Calculated properties

hydroxylated h-La2O3(0001) with 10.0 OH/nm², reaction O-H* + Ti(NMe2)4 → O-Ti(NMe2)3* + HNMe2 (first ligand exchange), 1.20 nm² slab cell
functional: r²SCAN+rVV10
Bader charge on the reacting O atom in the transition state: -1.34 e
Bader charge on the reacting H atom in the transition state: 0.56 e
Bader charge on the reacting Ti atom in the transition state: 2.11 e
Bader charge on the reacting N atom in the transition state: -1.20 e

α-cristobalite SiO2(101) with 4.9 single silanols per nm², reaction Y-O-H* + SiH(NMe2)3 → Y-O-SiH(NMe2)2* + HNMe2 (next cycle's ligand exchange; following O-H* + YCp3 → O-Y(C5H5)2* + CpH and then O-Y(C5H5)2* + H2O → O-Y(C5H5)(OH)* + CpH and then O-Y(C5H5)(OH)* + H2O → O-Y(OH)2* + CpH; the grafted Y is bonded to three O and one OH of the surface), 1.63 nm² cell
functional: r²SCAN+rVV10
remark: a surface group had already gained or lost an atom, unlike in the equation; the reference surface relaxed to a lower form; the starting fragment isn't quite the equation's; charges from the smooth valence density
net Bader charge of the reacting O at the TS: -1.48 e
net Bader charge of the reacting H at the TS: 0.60 e
net Bader charge of the reacting Si at the TS: 3.04 e
net Bader charge of the reacting N at the TS: -1.42 e

hydroxylated bixbyite Y2O3(111), with 3.1 bridging OH per nm², etch step *Y + *OH + HF(g) + HF(g) → *Y-F + HF(g) + H2O(g) (HF turning OH into H2O, with a second HF as the proton's relay), lateral cell area of 1.94 nm²
functional: r²SCAN+rVV10
remark: the saddle covers only a later part of the step; the saddle may be that of another motion
Bader charge on the reacting O atom in the transition state: -1.25 e